## PtSi2 (space group Pnnm)
DFT (r2SCAN) results
electron–phonon coupling constant λ: 0.42
proportion of the total e-ph coupling strength λ carried by the three lowest-lying branches: 38 %
superconducting transition temperature: 0.41 K
anisotropic superconducting transition temperature: 0.59 K
Tc^McMillan: 0.51 K
Tc (Allen-Dynes): 0.52 K

## Hf2In5 (space group P4/mbm)
DFT (r2SCAN) results
electron–phonon coupling constant λ: 0.28
proportion of the total e-ph coupling strength λ carried by the three lowest-lying branches: 9 %
superconducting transition temperature: 0.00 K
anisotropic superconducting transition temperature: 0.00 K
phonon-enhanced Sommerfeld coefficient: 9.2 mJ/(K² mol of formula units)
density of states at the Fermi level for both spins: 0.44 per eV per atom

## Hf2RhAu3 (space group P4mm)
PBEsol + SOC results
electron–phonon coupling constant λ: 0.50
proportion of the total e-ph coupling strength λ carried by the three lowest-lying branches: 53 %
superconducting transition temperature: 0.51 K
anisotropic superconducting transition temperature: 0.86 K
Tc^McMillan: 0.64 K
Tc (Allen-Dynes): 0.65 K

## LaAu3In4 (space group P4/mmm)
DFT (r2SCAN) results
electron–phonon coupling constant λ: 0.57
proportion of the total e-ph coupling strength λ carried by the three lowest-lying branches: 32 %
superconducting transition temperature: 0.88 K
anisotropic superconducting transition temperature: 0.91 K
Tc^McMillan: 1.0 K
Tc (Allen-Dynes): 1.0 K

## MgAg2In (space group Fm-3m)
DFT (r2SCAN) results
electron–phonon coupling constant λ: 0.31
proportion of the total e-ph coupling strength λ carried by the three lowest-lying branches: 53 %
superconducting transition temperature: 0.00 K
anisotropic superconducting transition temperature: 0.00 K
phonon-enhanced Sommerfeld coefficient: 2.5 mJ/(K² mol of formula units)
density of states at the Fermi level for both spins: 0.20 per eV per atom

## MgAgZn4 (space group F-43m)
DFT (r2SCAN) results
electron–phonon coupling constant λ: 0.37
proportion of the total e-ph coupling strength λ carried by the three lowest-lying branches: 26 %
superconducting transition temperature: 0.12 K
anisotropic superconducting transition temperature: 0.13 K
Tc^McMillan: 0.14 K
Tc (Allen-Dynes): 0.14 K

## SmPtAl (space group Pnma)
DFT (r2SCAN) results
electron–phonon coupling constant λ: 0.55
proportion of the total e-ph coupling strength λ carried by the three lowest-lying branches: 29 %
superconducting transition temperature neglecting 4f magnetic moments: 1.2 K
anisotropic superconducting Tc neglecting 4f magnetic moments: 1.3 K
Tc (McMillan, no 4f moments): 1.4 K
superconducting transition temperature from the Allen–Dynes equation without 4f moments: 1.4 K

## WPt2 (space group Immm)
PBEsol + SOC results
electron–phonon coupling constant λ: 0.43
proportion of the total e-ph coupling strength λ carried by the three lowest-lying branches: 42 %
superconducting transition temperature: 0.48 K
anisotropic superconducting transition temperature: 0.79 K
Tc^McMillan: 0.54 K
Tc (Allen-Dynes): 0.54 K